Formula, Space group, Theory, Field gradient Vzz (Sc) [×10²¹ V/m²], Field gradient's asymmetry (Sc), Quadrupole coupling size (Sc) [MHz], Highest NQR line (Sc) [MHz], Field gradient Vzz (Al) [×10²¹ V/m²], Field gradient's asymmetry (Al)
AlNa3O6Sc2, C2/m, DFT (r2SCAN), 3.34, 0.04, 17.7, 3.80, 0.40, 0.60